Calculated properties

crystal & space group & theory & unscreened plasma energy of free electrons [eV] & least unscreened plasma energy over polarisations [eV] & lowest plasmon [eV] & sunlight absorbed by an opaque piece [%] & daylight through a 10 nm film [%] & width of hyperbolic range [eV] \\
\hline
Ti3Rh3Ge2Si & P-62m & r2SCAN meta-GGA & 2.46 & 1.96 & 18.69 & 46 & 19 & 0.00 \\